Calculations on CoCu [R-3m] with r2SCAN yield a theoretical energy band gap of 0.00 eV.

With LDA, we obtain for a rhombohedral Ag4Cu(10-11) slab [R-3m] (9.8 Å thin film) a theoretical energy band gap of 0.00 eV.